DFT results

With r²SCAN, we obtain for Sc₅O₄ (P3̄m1) a logarithmic mean energy of the phonons that couple in r2SCAN of 22.6 meV, a London penetration depth without defects of 81 nm, a coherence length without defects in r2SCAN of 21 nm, a spread of the superconducting gap over the Fermi surface in r2SCAN of 78 % and a product of λ and the phonons' mean square energy in r2SCAN of 665 meV². With r²SCAN, we obtain for TiNb₂C₃ (P3̄m1) a logarithmic mean energy of the phonons that couple in r2SCAN of 31.8 meV, a London penetration depth without defects in r2SCAN of 42 nm, a coherence length without defects in r2SCAN of 59 nm, a spread of the superconducting gap over the Fermi surface in r2SCAN of 31 %, a product of λ and the phonons' mean square energy in r2SCAN of 1362 meV² and a thermodynamic critical field at 0 K of 102 mT. Calculations on ZrNbN (P4/nmm) with r²SCAN yield a logarithmic mean energy of the phonons that couple in r2SCAN of 24.6 meV, a London penetration depth without defects in r2SCAN of 50 nm, a coherence length without defects in r2SCAN of 239 nm, a spread of the superconducting gap over the Fermi surface in r2SCAN of 163 %, a product of λ and the phonons' mean square energy in r2SCAN of 555 meV² and a depairing current density without defects of 17 MA/cm². With r²SCAN, we obtain for ThRuAsO (P4/nmm) a logarithmic mean energy of the phonons that couple in r2SCAN of 13.3 meV, a London penetration depth without defects in r2SCAN of 114 nm, a coherence length without defects in r2SCAN of 23 nm, a spread of the superconducting gap over the Fermi surface in r2SCAN of 11 % and a product of λ and the phonons' mean square energy in r2SCAN of 351 meV². With r²SCAN, we obtain for ZrNb₂C₃ (P3̄m1) a logarithmic mean energy of the phonons that couple in r2SCAN of 29.0 meV, a London penetration depth without defects in r2SCAN of 48 nm, a coherence length without defects in r2SCAN of 65 nm, a spread of the superconducting gap over the Fermi surface in r2SCAN of 19 % and a product of λ and the phonons' mean square energy in r2SCAN of 1234 meV². With r²SCAN, we obtain for Ta₂Tc₅Ge₂ (P3m1) a logarithmic mean energy of the phonons that couple in r2SCAN of 21.1 meV and a product of λ and the phonons' mean square energy in r2SCAN of 137 meV². With r²SCAN, we obtain for Ac₂Rh₃PdGe₄ (P4̄m2) a logarithmic mean energy of the phonons that couple in r2SCAN of 7.7 meV, a London penetration depth without defects in r2SCAN of 69 nm, a coherence length without defects of 75 nm, a spread of the superconducting gap over the Fermi surface in r2SCAN of 137 % and a product of λ and the phonons' mean square energy in r2SCAN of 124 meV². Calculations on La₃Pt₄ (R3̄) with r²SCAN yield a logarithmic mean energy of the phonons that couple in r2SCAN of 7.6 meV, a London penetration depth without defects in r2SCAN of 96 nm, a coherence length without defects in r2SCAN of 777 nm and a product of λ and the phonons' mean square energy of 41 meV². With r²SCAN, we obtain for CsHo₂Te₃ (R3m) a logarithmic mean energy of the phonons that couple in r2SCAN of 8.7 meV and a product of λ and the phonons' mean square energy in r2SCAN of 35 meV². Calculations on NiBeSi (F4̄3m) with r²SCAN yield a logarithmic mean energy of the phonons that couple in r2SCAN of 14.6 meV, a London penetration depth without defects in r2SCAN of 32 nm, a coherence length without defects in r2SCAN of 55 nm, a spread of the superconducting gap over the Fermi surface in r2SCAN of 27 %, a product of λ and the phonons' mean square energy in r2SCAN of 656 meV² and a depairing current density without defects of 173 MA/cm². Calculations on ZrTc₄Ge₃ (Im3̄m) with r²SCAN yield a logarithmic mean energy of the phonons that couple in r2SCAN of 16.2 meV, a London penetration depth without defects of 45 nm, a coherence length without defects in r2SCAN of 506 nm, a spread of the superconducting gap over the Fermi surface in r2SCAN of 60 % and a product of λ and the phonons' mean square energy in r2SCAN of 150 meV². Calculations on C14 Laves phase ScRe₂ with r²SCAN yield a logarithmic mean energy of the phonons that couple in r2SCAN of 16.8 meV, a London penetration depth without defects in r2SCAN of 59 nm, a coherence length without defects in r2SCAN of 107 nm, a spread of the superconducting gap over the Fermi surface in r2SCAN of 71 %, a product of λ and the phonons' mean square energy in r2SCAN of 214 meV² and a thermodynamic critical field at 0 K of 41 mT. Calculations on Tm4S3 (Pm-3m) with r²SCAN yield a logarithmic mean energy of the phonons that couple in r2SCAN of 8.7 meV, a London penetration depth without defects in r2SCAN of 55 nm, a coherence length without defects in r2SCAN of 481 nm, a spread of the superconducting gap over the Fermi surface in r2SCAN of 36 % and a product of λ and the phonons' mean square energy in r2SCAN of 144 meV². With r²SCAN, we obtain for ZrRhSn (F4̄3m) a logarithmic mean energy of the phonons that couple in r2SCAN of 12.7 meV, a London penetration depth without defects in r2SCAN of 79 nm, a coherence length without defects in r2SCAN of 14 nm, a spread of the superconducting gap over the Fermi surface in r2SCAN of 8 % and a product of λ and the phonons' mean square energy in r2SCAN of 259 meV². Calculations on Zn₃GaAl₅ (P3m1) with r²SCAN yield a logarithmic mean energy of the phonons that couple in r2SCAN of 16.0 meV, a London penetration depth without defects in r2SCAN of 27 nm, a coherence length without defects in r2SCAN of 1299 nm and a product of λ and the phonons' mean square energy in r2SCAN of 252 meV². With r²SCAN, we obtain for Ra₆IrPt₂ (C2/m) a logarithmic mean energy of the phonons that couple in r2SCAN of 4.9 meV and a product of λ and the phonons' mean square energy of 6 meV². Calculations on Sm₃Os (Pnma) with r²SCAN yield a logarithmic mean energy of the phonons that couple in r2SCAN of 7.8 meV, a London penetration depth without defects in r2SCAN of 118 nm, a coherence length without defects in r2SCAN of 681 nm and a product of λ and the phonons' mean square energy of 41 meV². Calculations on Mo₃C₂ (C2/m) with r²SCAN yield a logarithmic mean energy of the phonons that couple in r2SCAN of 19.1 meV, a London penetration depth without defects in r2SCAN of 80 nm, a coherence length without defects in r2SCAN of 8 nm, a spread of the superconducting gap over the Fermi surface in r2SCAN of 30 % and a product of λ and the phonons' mean square energy in r2SCAN of 1090 meV². Calculations on Ti₂Pt₉Sn (P3̄m1) with r²SCAN yield a logarithmic mean energy of the phonons that couple in r2SCAN of 10.8 meV and a product of λ and the phonons' mean square energy of 32 meV². Calculations on SrCa₃Al₃Si₅ (P3m1) with r²SCAN yield a logarithmic mean energy of the phonons that couple in r2SCAN of 14.1 meV, a London penetration depth without defects in r2SCAN of 67 nm, a coherence length without defects in r2SCAN of 72 nm, a spread of the superconducting gap over the Fermi surface in r2SCAN of 68 % and a product of λ and the phonons' mean square energy in r2SCAN of 307 meV². With r²SCAN, we obtain for HoRuB₂ (Pnma) a logarithmic mean energy of the phonons that couple in r2SCAN of 24.9 meV, a London penetration depth without defects in r2SCAN of 134 nm, a coherence length without defects in r2SCAN of 5 nm, a spread of the superconducting gap over the Fermi surface in r2SCAN of 46 %, a product of λ and the phonons' mean square energy in r2SCAN of 1641 meV² and a thermodynamic critical field at 0 K of 388 mT. Calculations on PdAu₂Be₃ (P4mm) with r²SCAN yield a logarithmic mean energy of the phonons that couple in r2SCAN of 15.6 meV, a London penetration depth without defects in r2SCAN of 36 nm, a coherence length without defects in r2SCAN of 1579 nm and a product of λ and the phonons' mean square energy in r2SCAN of 357 meV².